Computed values

Compound	Symmetry	System	Theory	Remark	Result
Zn2Rh4TiGe	P4/mmm	P4/mmm order with 67% unlike pairs	HISS	-	density of states within about 0.4 eV of the Fermi level 0.235 states/eV per atom
Ga3Ir3NbTa2	Amm2	Amm2 order with 67% unlike pairs	OFR2	-	density of states within about 0.4 eV of the Fermi level 0.371 states/eV per atom
In5AlN4P2	P3m1	+2% uniaxial strain along [11-20]	DFT (r2SCAN)	-	density of states within about 0.4 eV of the Fermi level 0.076 states/eV per atom; energy relative to the unstrained cell 2.064 meV/atom; uniaxial stress, positive in tension 2.018 GPa
Al5NbTi6	Cmmm	+0.8% biaxial strain in the (010) plane	DFT (r2SCAN)	-	density of states within about 0.4 eV of the Fermi level 0.790 states/eV per atom; energy relative to the unstrained cell 1.645 meV/atom; mean in-plane stress, positive in tension 1.959 GPa
In6S2Se2Te5	C2/m	-	rev-vdW-DF2	-	density of states within about 0.4 eV of the Fermi level 0.273 states/eV per atom
Ti2Si2MoC5	P3m1	P3m1 order with 12% unlike pairs	vdW-DF3-opt1	-	density of states within about 0.4 eV of the Fermi level 0.329 states/eV per atom
MoTaCN	P6_3mc	P3m1 order with 25% unlike pairs	vdW-DF2	doubtful: a label or description may not fit the structure that was computed	density of states within about 0.4 eV of the Fermi level 0.502 states/eV per atom
Al6Ag5	Immm	-	DFT (r2SCAN)	-	density of states within about 0.4 eV of the Fermi level 0.312 states/eV per atom
FeCaSrBaS6	P4_2/mmc	-	SOGGA	-	density of states within about 0.4 eV of the Fermi level 0.755 states/eV per atom; spin polarisation near the Fermi level -39.73 %; largest spin moment on one atom 1.923 μB
C6H10Te6	C2	at 6 GPa	EV93	-	density of states within about 0.4 eV of the Fermi level 0.155 states/eV per atom
Pt2Ag5Au5	Pmmm	-	DFT (PBEsol)	-	density of states within about 0.4 eV of the Fermi level 0.383 states/eV per atom
MoCaO3	I4/mcm	on the lattice of SrMoO3	DFT (PBEsol)	-	density of states within about 0.4 eV of the Fermi level 0.484 states/eV per atom